{"compound": "tetragonal Cr2La3N6", "space_group": "I4/mmm, no. 139", "method": "PBEsol+SOC", "remark": "doubtful", "maximum local spin moment [Bohr magnetons]": 0.073}